First-principles data

With r2SCAN, we obtain for tetragonal Al2InRh3 [P4/mmm] an absorption of a small sphere in water (400 to 700 nm) of 18 μm²/μm³ and an absorption of a small sphere in water (700 to 1350 nm) of 6.5 μm²/μm³.
With r2SCAN, we obtain for Ba2Ir2In3 [C2/m] an absorption of a small sphere in water (400 to 700 nm) of 17 μm²/μm³ and an absorption of a small sphere in water (700 to 1350 nm) of 6.6 μm²/μm³.